beta-BiTaO4, Pt_Bi center (site 2 of 2), on 1 of 4 sublattice sites
functional: r²SCAN
substitutional energy: 3.8 eV

W3MoCr2 (space group P4/mmm, #123)
functional: r²SCAN
calculated band gap: 0.0 eV

TiRuAgAl (space group I-4m2), (100) surface, 3.7 Å film
functional: HSE
calculated band gap: 0.0 eV

LiMnPO5 (space group P-1, #2)
functional: GGA-PBEsol
maximum local spin moment: 2.230 μ_B